According to SevenNet-l3i5+D3(BJ) (machine-learned potential), Ga6SeS5 (Cm, #8) (+1% (100) biaxial strain) has a strain energy per atom of 0.734 meV per atom and a mean in-plane stress σ_∥ (positive = tensile) of 0.526 GPa. According to PBEsol, Sn4SiGe3 (P3m1) (-1.5% biaxial strain in the (0001) plane) has a strain energy per atom of 5.185 meV per atom and a mean in-plane stress σ_∥ (positive = tensile) of -1.921 GPa. At the PBE+D3(BJ) level, Ti2CS2 (I4/mmm) (-0.5% biaxial strain in the (001) plane) shows a strain energy per atom of 0.919 meV per atom and a mean in-plane stress σ_∥ (positive = tensile) of -1.825 GPa. According to PBEsol, Cd5HgSe6 (Cm, #8) (uniaxial strain ∥ [100]: -1.2%) has a strain energy per atom of 0.610 meV per atom and a uniaxial stress (tension positive) of -0.508 GPa.